Computed values

CoSi [P213], W on Co's site by r2SCAN + defect scattering theory (remark: not checked against measurements; only the initial slope, as a whole at.% may add far less) => dilute-limit defect resistivity per at.% 734 μΩ cm per at.%
orthorhombic Al2Ti intermetallic [Cmmm, #65], off-center substitutional Cl at the Ti site, in the setting with a < b by RPBE + defect scattering theory (remark: not checked against measurements) => direction-averaged residual resistivity per atomic percent in the dilute limit 56.8 μΩ cm per at.%